Computed values

[PET-MAD-S 1.6 (machine-learned potential)] HfZr3Sn4Se16, sheet: formation energy = -0.94 eV/atom